{"compound": "(100)-oriented BiYO2Te surface", "space_group": "I4mm, No. 107", "system": "7.8 Å thick film", "method": "PBEsol", "electron affinity [eV]": 2.7}